Computed values

OH/H-terminated AlN(10-10) (one OH on each top-layer Al, one H on each top-layer N), C atom (in C2H6In; bonded to 3 H and In; one of 2 alike) of the adsorbed product of the step O-H* + InMe3 → O-InMe2* + CH4, coverage 1.08 per nm²
functional: r2SCAN+rVV10
remark: the surface is metastable, as it has a lower form; the product may have lower forms
d_C-H: 1.09 Å
d_C-In: 2.16 Å
vertical offset Δz from the highest non-H atom of the pre-adsorption surface: 2.1 Å

α-cristobalite SiO2(101) with a single-silanol density of 4.9 nm⁻², band of the bend of OH bonded to Si (mixed with the Si-O stretch of OH bonded to Si; motion of the slab's own bonds; one mode per cell) at the reacting site before the step O-SiMe3* + SiH2Cl2 → O-SiH2Cl* + SiMe3Cl (earlier: SiMe3(NMe2) binds at O-H and loses NMe2 as HNMe2), 1.6 nm² cell
functional: r2SCAN+rVV10
remark: not checked against measurements
infrared band strength per cell for out-of-plane polarisation: 1.2 km/mol

a-ZrSiO4, reaction Si-O + NH3 → Si-NH2 + H-O of one molecule with one Si-O bond, at one 1.64 Å bond picked as typical, with the attacked Si bonded to 4 O, and the leaving O to 2 Si at an angle of 120° to the bond, before the molecule comes
functional: r2SCAN+rVV10
remark: a learned potential made the glass
partial charge of the attacked silicon from Bader analysis: 3.25 e
Bader charge q(O) of the leaving atom: -1.62 e

C-type dysprosium(III) oxide, Ti interstitial, with the pure elements as reservoirs
functional: r2SCAN with HSE06 band edges
remark: a lower state may be missing; an unsure finite-size correction; the guest's 4f shell is frozen; not checked against measurements
formation energy with the Fermi level at midgap: -0.04 eV
favoured charge state with the Fermi energy at the middle of the band gap: 3 e

hexagonal molybdenum monocarbide (#187), In diffusion via vacancies, on C's site, paired with a vacancy of C
functional: r2SCAN
remark: not checked against measurements
E_b(solute–vacancy), with E_b > 0 for attraction: 0.48 eV

an O vacancy near the interface of amorphous Al2O3 on amorphous SiO2, 2.6 Å into the amorphous Al2O3 from interface 1, total charge 0, reaction: the O vacancy + H2 → 2 H on its cations
functional: HSE06
remark: one path at one site in one model; not checked against measurements
initial-state energy relative to the isolated neutral site and gas-phase H2: 1.03 eV
energy of the transition state with respect to the neutral site plus free H2: 1.36 eV
E_FS relative to neutral site + H2(g): -0.98 eV

amorphous In-Ga-Zn oxide (In:Ga:Zn = 4:1:1), In atom (bonded to 4 O; 3.02 Å from the defect) at interstitial H (charge +1; as a hydroxyl; nearest metals In at 2.5 Å, Zn at 2.5 Å, In at 2.6 Å, In at 2.8 Å and In at 3.0 Å)
functional: HSE06 on r2SCAN geometries
remark: such values missed their lab check, which had only other elements; a learned potential made the glass; the sign means little, as η is near 1
¹¹⁵In NQCC (C_Q): -195 MHz

gallium(III) phosphide, Pd interstitial, in the lowest form on its migration path
functional: HSE06
remark: not checked against measurements
triply degenerate eigenvalue of the elastic dipole tensor (q = 0, > 0 for dilatation of the crystal): 5.3 eV

clean (100) surface of NiO, etch step PF3(g) → F (on 1 Ni) + PF2 (on 1 O), which forms POF2, where the POF2 is held as an anion (PF3 breaking its P-F bond), 1.38 nm² cell
functional: HSE06-D3(BJ)//r2SCAN+rVV10
remark: not checked against measurements; no Hubbard U
E(product) − E(separated reactants): 0.12 eV

rutile titania (#136), H–Ga defect pair (H_i–Ga_Ti), charge 0
functional: r2SCAN
remark: such values missed their lab check, which had only other elements
initial-state ΔBE(Ti 2p) vs. defect-free crystal (single atom at r = 2.5 Å from defect center): -0.10 eV
Ti 2p binding energy shift from the defect-free crystal in the initial-state approximation, for one atom 2.9 Å from the defect centre (lower value of 2 site types at this distance): -0.22 eV
Ti 2p BE(defective) − BE(pristine), initial state only, single atom, higher-valued of 2 kinds of site at 2.9 Å from the defect centre: -0.11 eV
initial-state ΔBE(Ti 2p) vs. defect-free crystal (single atom at r = 3.4 Å from defect center): -0.10 eV
initial-state ΔBE(Ti 2p) vs. defect-free crystal (single atom at r = 3.8 Å from defect center): -0.03 eV

gallium(III) nitride, Re at the Ga position, charge +2, spin 1, about C3v symmetry, nucleus: Ga with 4 N at 1.93 to 2.03 Å, 3.27 Å from the atom with the most spin, mean of 3 alike
functional: HSE06
remark: the isotropic part lacks core polarization
principal value of A(⁶⁹Ga) closest to zero: 25.1 MHz
intermediate-magnitude principal value of the ⁶⁹Ga hyperfine tensor: 25.3 MHz
⁶⁹Ga A-tensor eigenvalue of largest magnitude: 34.7 MHz

lone Cu adatom on stepped Zn(0001) at the B step (triangular microfacet)
functional: transition-state theory on r2SCAN+rVV10
remark: this method missed its lab check on barriers; only a scale, as the barrier is under 3 kT
step-down hop rate per path at 25 °C: 3.7e+11 s⁻¹
step-down hop rate per path at 100 °C: 5.2e+11 s⁻¹
step-down hop rate per path at 250 °C: 7.7e+11 s⁻¹
step-down hop rate per path at 400 °C: 9.5e+11 s⁻¹

monoclinic indium gallium zinc oxide (#10), Li–Ga defect pair (Li_Zn–Ga_Zn), Ga and Zn ordered in rows, charge +1, spin 1/2, about C1 symmetry, nucleus: Ga with 4 O at 1.83 to 1.88 Å, 2.65 Å from the atom with the most spin
functional: DD-PBE0 on HSE06 geometries
remark: the isotropic part lacks core polarization
isotropic hyperfine parameter a(⁶⁹Ga): -36.8 MHz
⁶⁹Ga anisotropic hyperfine parameter b (A∥ = a + 2b): -0.50 MHz

Cu2O (Pn-3m), Ir on Cu's site
functional: r2SCAN with HSE06 band edges
remark: such peaks were too low in GaN
emission maximum assuming radiative electron capture by a center of charge +1: 1.08 eV

NH2/NH-terminated β-Si3N4(0001) (6.0 NH2/nm², 6.0 NH/nm²), etch step (*N)2(*NH)Si(SH) + HCl(g) → (*N)2(*NH)SiCl + H2S(g) (HCl replacing SH), 1.50 nm² cell
functional: transition-state theory on r2SCAN+rVV10
remark: this method missed its lab check on barriers; a higher saddle may lie on the way; a lower path may exist; a proton is already shared or passed in the adsorbed state; the saddle may be that of another motion
log10 of the rate constant in s⁻¹ for reaction from the adsorbed state at 25 °C: -21.9
log10 of the rate constant in s⁻¹ for reaction from the adsorbed state at 250 °C: -6.4
log10 of the rate constant in s⁻¹ for reaction from the adsorbed state at 600 °C: 2.0

amorphous Ga2O3, Ga atom (with a share of the trapped electrons; neighbours O at 1.85, 1.89 and 1.92 Å; nearest metal Ga at 2.41 Å; 5.18 Å from the defect) at interstitial H (charge -1; as a hydroxyl; nearest metals Ga at 2.4 Å, Ga at 2.6 Å, Ga at 2.8 Å, Ga at 2.8 Å and Ga at 2.9 Å)
functional: HSE06 ΔSCF on r2SCAN geometries
remark: not checked against measurements; a learned potential made the glass; metals trap two of the electrons; without the cell's charged background, about 0.2 eV higher per unit of positive charge
Ga 2p XPS binding energy shift vs. the mean over Ga atoms in the defect-free film: -0.41 eV